DFT results

## 180° polarization domain wall on (10-10) in wurtzite-structure Al₀.₅₀₀Sc₀.₂₅₀Ga₀.₂₅₀N, IDB* (zigzag) domain wall, one random supercell of 216 sites, no configurational averaging
r²SCAN+rVV10 results
average aluminum bond length within a domain: 1.904 angstrom
average scandium bond length within a domain: 2.076 angstrom
average gallium bond length within a domain: 1.958 angstrom
Al mean bond length (domain wall): 1.899 angstrom
Sc mean bond length (domain wall): 2.079 angstrom
Ga mean bond length (domain wall): 1.952 angstrom